First-principles data

Within optB88-vdW on rev-vdW-DF2 geometries, an ordered monolayer of the amine C12H27N (R-NH2 → RNH2*, R = dodecyl) on bare TiC(100) surface (surface density 5.36 molecules per nm², 1 in each cell) (remark: this kind of calculation missed its lab check; such changes were mostly too negative; noisy by about 0.05 eV) is found to have a ΔWF upon coating of -2.59 eV.

Within rev-vdW-DF2, an ordered monolayer of the carboxylic acid C9H18O2 (R-COOH → RCOO* + H*, R = octyl, H* on a surface anion) on bare AlN(101̄0) surface (surface density 2.59 molecules per nm², 2 in each cell) (remark: this kind of calculation missed its lab check; such changes were mostly too negative) is found to have a work function shift relative to the uncoated surface, from the vacuum potential step in the absence of band bending of -1.50 eV.

Within optB88-vdW on rev-vdW-DF2 geometries, an ordered monolayer of the alkyne C12H5F17 (R-C≡CH → RCC* + ½ H2, R = 1H,1H,2H,2H-perfluorodecyl) on bare (111)-oriented gold surface (surface density 3.43 molecules per nm², 1 in each cell) (remark: this kind of calculation missed its lab check; such changes were mostly too negative; noisy by about 0.05 eV; without the herringbone reconstruction) is found to have a ΔWF upon coating of -0.35 eV.

An ordered monolayer of the phosphonic acid C18H39O3P (R-PO(OH)2 → RPO3H* + ½ H2, R = octadecyl) on bare (110)-oriented copper surface (surface density 3.19 molecules per nm², 2 in each cell) was studied in BEEF-vdW on rev-vdW-DF2 geometries (remark: this kind of calculation missed its lab check; such changes were mostly too negative; a thicker slab binds a little more weakly), where its ΔWF upon coating equals -0.91 eV.

An ordered monolayer of the carboxylic acid C19H38O2 (R-COOH → RCOO* + ½ H2, R = octadecyl) on bare (110)-oriented tungsten surface (surface density 4.72 molecules per nm², 1 in each cell) was studied in r2SCAN+rVV10 on rev-vdW-DF2 geometries (remark: this kind of calculation missed its lab check; such changes were mostly too negative; a carboxylate has bent over, and binds through its carbon too), where its ΔWF upon coating equals -1.29 eV.

Within r2SCAN+rVV10 on rev-vdW-DF2 geometries, an ordered monolayer of the alcohol C10H5F17O (R-OH → RO* + H*, R = 1H,1H,2H,2H-perfluorodecyl, H* on a surface anion) on bare α-Al2O3(1-102) (2.05 molecules per nm², 1 per cell) (remark: this kind of calculation missed its lab check; such changes were mostly too negative) is found to have a work function shift relative to the uncoated surface, from the vacuum potential step in the absence of band bending of -0.84 eV.

Within BEEF-vdW on rev-vdW-DF2 geometries, an ordered monolayer of the amine C4H11N (R-NH2 → RNH2*, R = butyl) on bare (110)-oriented tantalum surface (surface density 4.35 molecules per nm², 1 in each cell) (remark: this kind of calculation missed its lab check; such changes were mostly too negative) is found to have a ΔWF upon coating of -2.75 eV.

Within optB88-vdW on rev-vdW-DF2 geometries, an ordered monolayer of the phosphonic acid C4H11O3P (R-PO(OH)2 → RPO3* + H2, R = butyl) on bare (111)-oriented rhodium surface (surface density 3.22 molecules per nm², 1 in each cell) (remark: this kind of calculation missed its lab check; such changes were mostly too negative; noisy by about 0.05 eV) is found to have a ΔWF upon coating of -0.67 eV.

Within r2SCAN+rVV10 on rev-vdW-DF2 geometries, an ordered monolayer of the thiol C4H10S (R-SH → RS* + ½ H2, R = butyl) on bare Nb(110) (5.21 molecules per nm², 2 per cell) (remark: this kind of calculation missed its lab check; such changes were mostly too negative) is found to have a ΔWF upon coating of -2.48 eV.

An ordered monolayer of the thiol C18H38S (R-SH → RS* + H*, R = octadecyl, H* on a surface anion) on unpassivated (110) face of rutile-structured GeO₂ (surface density 2.8 molecules per nm², 1 in each cell) was studied in optB88-vdW on rev-vdW-DF2 geometries (remark: this kind of calculation missed its lab check; sensitive to the slab's thickness; such changes were mostly too negative), where its work function shift relative to the uncoated surface, from the vacuum potential step in the absence of band bending equals -1.75 eV.

An ordered monolayer of the carboxylic acid C5H10O2 (R-COOH → RCOO* + ½ H2, R = butyl) on bare (111)-oriented aluminum surface (surface density 3.63 molecules per nm², 1 in each cell) was studied in r2SCAN+rVV10 on rev-vdW-DF2 geometries (remark: this kind of calculation missed its lab check; such changes were mostly too negative; a thicker slab binds a little more weakly), where its ΔWF upon coating equals -1.37 eV.

An ordered monolayer of the thiol C10H5F17S (R-SH → RS* + ½ H2, R = 1H,1H,2H,2H-perfluorodecyl) on bare (0001)-oriented titanium surface (surface density 2.25 molecules per nm², 1 in each cell) was studied in r2SCAN+rVV10 on rev-vdW-DF2 geometries (remark: this kind of calculation missed its lab check; r2SCAN+rVV10's magnetism here may be an artefact; such changes were mostly too negative; without spin, though the layer may be magnetic), where its ΔWF upon coating equals -0.97 eV.

Within r2SCAN+rVV10 on rev-vdW-DF2 geometries, an ordered monolayer of the thiol C4H10S (R-SH → RS* + ½ H2, R = butyl) on pristine Ta-terminated θ-TaN (0001) surface (surface density 5.38 molecules per nm², 2 in each cell) (remark: this kind of calculation missed its lab check; such changes were mostly too negative) is found to have a ΔWF upon coating of -2.75 eV.

Within BEEF-vdW on rev-vdW-DF2 geometries, an ordered monolayer of the amine C4H11N (R-NH2 → RNH2*, R = butyl) on bare TiN(100) surface (surface density 3.2 molecules per nm², 2 in each cell) (remark: this kind of calculation missed its lab check; such changes were mostly too negative; its size may be too small, as electrons can leak through the layer) is found to have a ΔWF upon coating of -1.22 eV.

Within BEEF-vdW on rev-vdW-DF2 geometries, an ordered monolayer of the carboxylic acid C8H8O2 (R-COOH → RCOO* + ½ H2, R = benzyl) on bare (111)-oriented silver surface (surface density 3.47 molecules per nm², 1 in each cell) (remark: this kind of calculation missed its lab check; such changes were mostly too negative) is found to have a ΔWF upon coating of -0.06 eV.

An ordered monolayer of the amine C8H19N (R-NH2 → RNH2*, R = octyl) on bare RuO₂(110) surface (surface density 3.4 molecules per nm², 2 in each cell) was studied in r2SCAN+rVV10 on rev-vdW-DF2 geometries (remark: this kind of calculation missed its lab check; r2SCAN+rVV10's magnetism here may be an artefact; such changes were mostly too negative; without spin, though the layer may be magnetic), where its ΔWF upon coating equals -1.85 eV.

An ordered monolayer of the amine C10H6F17N (R-NH2 → RNH2*, R = 1H,1H,2H,2H-perfluorodecyl) on bare Cu2O(111) (2.15 molecules per nm², 2 per cell) was studied in r2SCAN+rVV10 on rev-vdW-DF2 geometries (remark: this kind of calculation missed its lab check; such changes were mostly too negative; a non-stoichiometric surface may be more stable; includes a rearrangement of the surface), where its work function shift relative to the uncoated surface, from the vacuum potential step in the absence of band bending equals -1.39 eV.

Within optB88-vdW on rev-vdW-DF2 geometries, an ordered monolayer of the amine C10H6F17N (R-NH2 → RNH2*, R = 1H,1H,2H,2H-perfluorodecyl) on bare m-ZrO₂(1̄11) surface (surface density 3.38 molecules per nm², 3 in each cell) (remark: this kind of calculation missed its lab check; such changes were mostly too negative) is found to have a work function shift relative to the uncoated surface, from the vacuum potential step in the absence of band bending of -1.05 eV.

Within rev-vdW-DF2, an ordered monolayer of the thiol C7H8S (R-SH → RS* + ½ H2, R = benzyl) on bare (110)-oriented molybdenum surface (surface density 3.58 molecules per nm², 1 in each cell) (remark: this kind of calculation missed its lab check; such changes were mostly too negative) is found to have a ΔWF upon coating of -1.56 eV.

An ordered monolayer of the thiol C11H25NS (R-SH → RS* + H*, R = 11-aminoundecyl, H* on a surface anion) on clean (101) facet of anatase-phase TiO₂ (surface density 5.17 molecules per nm², 2 in each cell) was studied in optB88-vdW on rev-vdW-DF2 geometries (remark: this kind of calculation missed its lab check; such changes were mostly too negative; protons moved, so the layer isn't quite the equation's product), where its work function shift relative to the uncoated surface, from the vacuum potential step in the absence of band bending equals -1.20 eV.

An ordered monolayer of the alkyne C20H38 (R-C≡CH → RCC* + ½ H2, R = octadecyl) on bare (111)-oriented platinum surface (surface density 4.28 molecules per nm², 2 in each cell) was studied in rev-vdW-DF2 (remark: this kind of calculation missed its lab check; such changes were mostly too negative; includes a rearrangement of the surface), where its ΔWF upon coating equals -2.17 eV.

An ordered monolayer of the thiol C12H26S (R-SH → RS* + H*, R = dodecyl, H* on a surface anion) on bare MgO(100) surface (surface density 3.79 molecules per nm², 1 in each cell) was studied in rev-vdW-DF2 (remark: this kind of calculation missed its lab check; such changes were mostly too negative; protons moved, so the layer isn't quite the equation's product), where its work function shift relative to the uncoated surface, from the vacuum potential step in the absence of band bending equals -1.02 eV.

An ordered monolayer of the carboxylic acid C19H38O2 (R-COOH → RCOO* + ½ H2, R = octadecyl) on bare (111)-oriented palladium surface (surface density 4.36 molecules per nm², 2 in each cell) was studied in optB88-vdW on rev-vdW-DF2 geometries (remark: this kind of calculation missed its lab check; r2SCAN+rVV10's magnetism here may be an artefact; such changes were mostly too negative; noisy by about 0.05 eV), where its ΔWF upon coating equals -1.14 eV.

Within rev-vdW-DF2, an ordered monolayer of the thiol C11H22S (R-SH → RS* + ½ H2, R = undec-10-enyl) on bare NiAl(110) surface (surface density 3.46 molecules per nm², 2 in each cell) (remark: this kind of calculation missed its lab check; such changes were mostly too negative) is found to have a ΔWF upon coating of -0.76 eV.

An ordered monolayer of the alkyne C6H10 (R-C≡CH → RCC* + ½ H2, R = butyl) on bare RuAl(110) surface (surface density 3.19 molecules per nm², 2 in each cell) was studied in BEEF-vdW on rev-vdW-DF2 geometries (remark: this kind of calculation missed its lab check; r2SCAN+rVV10's magnetism here may be an artefact; such changes were mostly too negative), where its ΔWF upon coating equals -1.05 eV.

An ordered monolayer of the phosphonic acid C8H19O3P (R-PO(OH)2 → RPO3H* + ½ H2, R = octyl) on bare ZrN(100) (3.18 molecules per nm², 1 per cell) was studied in r2SCAN+rVV10 on rev-vdW-DF2 geometries (remark: this kind of calculation missed its lab check; such changes were mostly too negative), where its ΔWF upon coating equals 0.29 eV.

An ordered monolayer of the amine C10H6F17N (R-NH2 → RNH2*, R = 1H,1H,2H,2H-perfluorodecyl) on bare (0001)-oriented ruthenium surface (surface density 3.17 molecules per nm², 2 in each cell) was studied in rev-vdW-DF2 (remark: this kind of calculation missed its lab check; such changes were mostly too negative), where its ΔWF upon coating equals -1.43 eV.

Within r2SCAN+rVV10 on rev-vdW-DF2 geometries, an ordered monolayer of the carboxylic acid C13H10O2 (R-COOH → RCOO* + ½ H2, R = biphenyl-4-yl) on bare Co(0001) (3.81 molecules per nm², 2 per cell) (remark: this kind of calculation missed its lab check; such changes were mostly too negative) is found to have a ΔWF upon coating of -1.70 eV.

Within rev-vdW-DF2, an ordered monolayer of the thiol C12H26S (R-SH → RS* + ½ H2, R = dodecyl) on clean (001) surface of tetragonal, β-Mo₂N-structured W₂N (surface density 3.64 molecules per nm², 2 in each cell) (remark: this kind of calculation missed its lab check; such changes were mostly too negative) is found to have a ΔWF upon coating of -0.89 eV.

An ordered monolayer of the thiol C18H38S (R-SH → RS* + ½ H2, R = octadecyl) on bare (111)-oriented nickel surface (surface density 5.5 molecules per nm², 2 in each cell) was studied in optB88-vdW on rev-vdW-DF2 geometries (remark: this kind of calculation missed its lab check; such changes were mostly too negative; noisy by about 0.05 eV), where its ΔWF upon coating equals -1.81 eV.

Within optB88-vdW on rev-vdW-DF2 geometries, an ordered monolayer of the amine C4H11N (R-NH2 → RNH2*, R = butyl) on bare WC(0001), ending in W (surface density 4.55 molecules per nm², 1 in each cell) (remark: this kind of calculation missed its lab check; such changes were mostly too negative; noisy by about 0.05 eV) is found to have a ΔWF upon coating of -2.78 eV.

An ordered monolayer of the alcohol C8H18O (R-OH → RO* + H*, R = octyl, H* on a surface anion) on pristine (010) surface of β-Ga₂O₃ (surface density 4.37 molecules per nm², 3 in each cell) was studied in BEEF-vdW on rev-vdW-DF2 geometries (remark: this kind of calculation missed its lab check; such changes were mostly too negative), where its work function shift relative to the uncoated surface, from the vacuum potential step in the absence of band bending equals -1.68 eV.